Simulation summary

compound	space group	functional	result
Hf2TiVN4	Cmmm, #65	PET-OMat-S (machine-learned potential)	shear modulus (Hill average) 132.8 GPa; Young's modulus (Hill average) 337.7 GPa; Poisson's ratio (Hill average) 0.271
Si6Ge5Sn	P3m1, #156	GFN1-xTB (tight binding)	shear modulus (Hill average) 36.59 GPa; Young's modulus (Hill average) 94.19 GPa; elastic constant C11 127.0 GPa; elastic constant C12 48.30 GPa; elastic constant C13 43.20 GPa; elastic constant C33 141.2 GPa
Sn5Si7	Cm, #8	SevenNet-l3i5 (machine-learned potential)	shear modulus (Hill average) 26.99 GPa; Young's modulus (Hill average) 69.73 GPa; Poisson's ratio (Hill average) 0.291; Vickers hardness (empirical estimate) 4.076 GPa
ordered Mg0.5Cd0.25Zn0.25O	Amm2, #38	MACE-MPA-0 (machine-learned potential)	shear modulus (Hill average) 27.51 GPa; Young's modulus (Hill average) 75.20 GPa; Poisson's ratio (Hill average) 0.366; longitudinal speed of sound in a polycrystal 5.508 km/s; transverse speed of sound in a polycrystal 2.529 km/s; elastic Debye temperature 351.9 K